DFT results

* MgPb₄Se₅ (110) surface (C2/m), slab thickness = 12.0 Å: HSEsol E_vac − E_VBM 5.1 eV
* Sc₂MoMn (110) surface (P4mm), slab thickness = 6.4 Å: DFT-HSE06 calculated band gap 0.0 eV
* TaRuCo₂ (100) surface (I4/mmm), slab thickness = 3.7 Å: DFT-HSE06 calculated band gap 0.0 eV
* In₄AlP₂As₃ (010) surface (Cm), slab thickness = 4.2 Å: DFT-r2SCAN conduction band minimum below the vacuum level 3.5 eV
* Y₂ScIn₂ (101) surface (P4/mbm), slab thickness = 7.6 Å: MACE-MPA-0 (machine-learned potential) γ_surf 1.1 J/m2
* pyrite-type palladium pernitride, Li substituting for Pd, 1-in-16 replacement: DFT-r2SCAN (remark: doubtful) energy of substitution -1.9 eV
* Mg2AlGa3Te8 (C2): DFT-PBEsol mean atomic volume 32 Å³/atom
* CaRh₂GaGe (100) surface (I4mm), slab thickness = 8.3 Å: r2SCAN+SOC calculated band gap 0.0 eV
* BaPt₄B₄ (I4/m), Al substituting for B, 1-in-12 replacement: DFT-PBEsol energy of substitution -0.3 eV
* TiTa₂B₄ (Immm): AM05 average DOS within approximately ±0.4 eV of the Fermi level 0.191 states/eV per atom
* Sn₆Ge₂TeSe₇ (I4/mmm): PET-OMAD-S (machine-learned potential) Hill-averaged shear modulus G_H 22.54 GPa, Young's modulus (Voigt–Reuss–Hill average) 59.50 GPa, highest Gamma-point phonon wavenumber of the calculated cell 145.8 cm⁻¹, polycrystalline Poisson's ratio ν (Hill average) 0.320
* MgPd₂Zn (I4/mmm), neutral N interstitial defect, 32-atom cell, chemical potentials of the pure elements: MS0 (remark: doubtful: it includes the strain energy of another functional's geometry) defect formation enthalpy ΔH_f 2.2 eV
* AlAsO₄ (aluminum arsenate) (Cmmm), (100) face, slab thickness = 6.0 Å: vdW-DF-cx (remark: doubtful: it includes the strain energy of another functional's geometry) γ_surf 2.2 J/m2
* Pt₃Al (P4/mbm), Ca substituting for Pt (site 3 of 3), 1-in-24 replacement: MACE-MPA-0 (machine-learned potential) (remark: doubtful: a label or description may not fit the structure that was computed) energy of substitution -0.2 eV
* ScZrP2 (P4/mmm), Sb substituting for P (next to 2 Sc and 4 Zr), 1 in 16: v2-sregTM average DOS within approximately ±0.4 eV of the Fermi level 0.336 states/eV per atom
* RuPd2NiGe2 (P42/nmc), (100) surface, 3.7 Å film: DFT-PBEsol average DOS within approximately ±0.2 eV of the Fermi level 0.974 states/eV per atom, spin polarization near the Fermi level -12.71 %, highest spin moment of any atom 0.499 μ_B
* Y₂Sc₂Ge₂N (100) surface (I4/mmm), slab thickness = 10.6 Å: PET-OMAD-S (machine-learned potential) γ_surf 1.4 J/m2
* Sr₆TiO₈ (Fm3̄m), Ba substituting for Sr, 1-in-12 replacement: DFT-HSE06 (remark: doubtful: it includes the strain energy of another functional's geometry) energy of substitution 0.7 eV
* TiW₃ (010) surface (Immm), slab thickness = 6.6 Å: DFT-r2SCAN average nearest-neighbour interatomic distance 2.691 Å, film thickness (nucleus to nucleus) 4.474 Å, shortest interatomic contact 2.669 Å
* LiBr (lithium bromide) (P4₂/mnm), Se substituting for Br, 1-in-16 replacement: PET-OMat-S (machine-learned potential) energy of substitution 2.7 eV
* Sn₃GeS₄Se₄, 2D sheet: vdW-DF-C09 E_vac − E_VBM 6.1 eV
* Ca₃MgS₃O (Amm2): DFT-r2SCAN m_h* (harmonic average over directions) 0.675 m0, Hill-averaged shear modulus G_H 37.55 GPa, Young's modulus (Voigt–Reuss–Hill average) 93.59 GPa, polycrystalline Poisson's ratio ν (Hill average) 0.246, v_L (polycrystal) 6.628 km/s, speed of sound (shear waves, polycrystal) 3.846 km/s
* CaAl2Te4 (Cccm), Se substituting for Te (site 2 of 2), 1 in 16: DFT-PBEsol calculated max. energy gap near E_F 1.352 eV, calculated energy gap between occupied and unoccupied states 1.352 eV
* Mg₃Sc₂Ru (P4/mmm): DFT-PBEsol average DOS within approximately ±0.4 eV of the Fermi level 0.463 states/eV per atom